At the HSE06 level, cubic MnCu4In (F-43m, no. 216) shows a calculated energy gap of 0.0 eV.